| formula | space group | case | theory | energy of substitution [eV] |
|---|---|---|---|---|
| Na<sub>2</sub>AcSbTe<sub>4</sub> | #10 | substitutional Bi impurity at the Te site (Bi<sub>Te</sub>) (next to 2 Ac, 3 Na and 1 Sb), site fraction 1/16 | PET-OMat-S (machine-learned potential) | 2.08 |